At the r²SCAN level, MgCu2As2 (space group I4/mmm) shows an average QTAIM atomic volume of Mg of 7.0 Å3, an average QTAIM atomic volume of Cu of 13.1 Å3 and an average QTAIM atomic volume of As of 25.5 Å3.
At the r²SCAN level, V15Al (space group Pm-3m) shows a relative change in magnetic moment per unit volumetric strain, (dM/M)/(dV/V) of 7.72 and a bulk modulus B of 155 GPa.
According to r²SCAN, Na2NpTi2S6 (space group C2/m) has a 6d-projected electron count per Np site in the occupied bands of 2.3, a 5f-projected electron count per Np site in the occupied bands of 4.0, a barycentre of the filled part of the Np 5f band referenced to the Fermi energy of -1.20 eV, a 3d-projected electron count per Ti site in the occupied bands of 2.6, a barycentre of the filled part of the Ti 3d band referenced to the Fermi energy of -2.95 eV and a 3p-projected electron count per S site in the occupied bands of 4.7.
At the r²SCAN+rVV10 level, YInTe2 (space group C2/m) shows an elastic constant C11 of 38.5 GPa, an elastic constant C12 of 13.8 GPa, an elastic constant C13 of 21.8 GPa, an elastic constant C22 of 53.2 GPa, an elastic constant C23 of 16.9 GPa and an elastic constant C33 of 59.1 GPa.
At the r²SCAN level, Rb2HgZn3F12 (space group P2_1/m) shows a Hg spin moment magnitude (with SOC) of 0.25 μ_B, a Zn spin moment magnitude (with SOC) of 0.15 μ_B and a total m_s (with SOC) of 1.96 μB per formula unit.
According to r²SCAN+rVV10, the Mössbauer hyperfine parameters of 121Sb in Na3Eu3GaSb4 (space group P6_3mc) has a mean isomer shift δ with respect to InSb of 1.13 mm/s.
According to r²SCAN shifted to the HSE06 gap+SOC, BiCdI (space group P2_1/m) has a RI at 589 nm (along b) of 2.93, a refractive index at 589 nm for light polarized at 28° to a of 3.25 and a refractive index at 14° from [001] at a wavelength of 589 nm of 4.31.
At the r²SCAN level, La2Zn3Sn6 (space group Cmcm) shows an ω_p of 3.28 eV, a root-mean-square Fermi velocity of 6.45 ×10⁵ m/s, a ρ·λ of 32.3 ×10⁻¹⁶ Ω m², a plasma frequency along the direction where it is lowest of 1.54 eV, an ω_p,max of 3.94 eV and a ρ × λ (best axis) of 23.1 ×10⁻¹⁶ Ω m².
At the r²SCAN level, Y2MgAl3 (space group P6_3/mmc) shows a Re(ε) at 633 nm of -0.35 and an ε_2 at 633 nm of 24.
According to r²SCAN, V5Cr4Pd (space group P4/mmm) has a color coordinate L* of 79, a CIE a* of -2, a b* value of -4 and a chroma C* of 4.
At the r²SCAN level, Pm6NiSi2S14 (space group P3) (remark: 4f levels left out) shows a distance to the convex hull of 0.0 meV per atom, a ρ of 4.74 g/cm3 and a non-4f contribution to the total magnetic moment of 2 μB per formula unit.
At the r²SCAN level, Gd3Rh2Cd3 (space group P-62m) shows a saturation magnetization of 1.44 T and a spin polarization P at the Fermi energy of 8 %.
According to r²SCAN, MnIr2 (space group Pnma) has a largest sphere-integrated spin magnetic moment of 3.39 μ_B, a mean spin splitting ⟨ΔE_s⟩ of the filled bands (topmost 1 eV) of 0.043 eV, an average spin splitting in the lowest 1 eV of unoccupied states of 0.057 eV, a max. current spin polarization P_max of 13 % and an E(best non-AM order) − E(best AM order) of 20 meV per magnetic atom.
According to r²SCAN, La2Y3Ga4 (space group P21/c) has a 4s-projected electron count per Ga site in the occupied bands of 1.2, a barycentre of the filled part of the Ga 4s band referenced to the Fermi energy of -5.80 eV, a 4p-projected electron count per Ga site in the occupied bands of 2.4 and a barycentre of the filled part of the Ga 4p band referenced to the Fermi energy of -1.21 eV.
At the HSE level, La6BiSb3As2 (space group C2/m) shows a calculated energy gap of 0.0 eV.
At the r²SCAN level, Zr4BiAsP2 (space group P-6m2) shows a color coordinate L* of 76, a CIE a* of -1, a b* value of 4 and a chroma C* of 4.